DFT results

compound & system & method & remark & result \\
\hline
SiO$_{2}$-on-Si$_{3}$N$_{4}$ structure (model no. 2) & N dangling bond (backed by two Si) (charge -1; 1.3 Å into the amorphous Si3N4 from the interface; nearest its centre are N at 0.0 Å, Si at 1.7 Å and Si at 1.7 Å) in a stack & PBEsol on HSE06 geometries & atoms' shifts narrowly missed their lab check; one small model of the interface & defect-induced N 1s BE shift in the initial-state approximation (one atom, 0.0 Å from the defect center) -2.11 eV; defect-induced chemical shift of the silicon 2p binding energy (initial state, one atom, lower-valued of 2 environments at 1.7 Å from the defect centre) -1.11 eV; initial-state Si 2p core-level shift (CLS) in binding energy due to the defect for a single atom at 1.7 Å from its centre (higher in value of 2 inequivalent sites there) -0.76 eV; defect-induced N 1s BE shift in the initial-state approximation (one atom, 2.6 Å from the defect center) -0.12 eV; defect-induced N 1s BE shift in the initial-state approximation (one atom, 3.0 Å from the defect center) -0.98 eV; defect-induced N 1s core-level binding energy shift (initial-state approximation, mean of 2 atoms at 3.1 Å from the defect centre, lower-valued of 2 groups there) -0.54 eV \\
Si$_{3}$N$_{4}$ on polar Al$_{0.25}$Ga$_{0.75}$N surfaces & interstitial H (charge +1; 1.5 Å into the amorphous Si3N4 from the interface at the metal face (0001) of Al0.25Ga0.75N; nearest its centre are H at 0.0 Å, N at 1.0 Å and Si at 2.3 Å) in a stack & PBEsol on HSE06 geometries & atoms' shifts narrowly missed their lab check; one small model of the interface & defect-induced N 1s BE shift in the initial-state approximation (one atom, 1.0 Å from the defect center) 2.34 eV; defect-induced Si 2p BE shift in the initial-state approximation (one atom, 2.3 Å from the defect center) 0.92 eV; defect-induced Si 2p BE shift in the initial-state approximation (one atom, 2.4 Å from the defect center) 0.87 eV; defect-induced Ga 2p BE shift in the initial-state approximation (one atom, 2.5 Å from the defect center) 0.79 eV; defect-induced N 1s BE shift in the initial-state approximation (one atom, 2.5 Å from the defect center) 0.50 eV; defect-induced N 1s BE shift in the initial-state approximation (one atom, 2.7 Å from the defect center) 0.62 eV \\